SevenNet-l3i5+D3(BJ) (machine-learned potential) run on InZnScO4 (R3m), -0.8% uniaxial strain along [11-20] finished: volume = 12.8 Å^3/atom
DFT-PBEsol run on Ge4Si3C (Cm), -2.4% biaxial strain in the (001) plane finished: volume = 18.1 Å^3/atom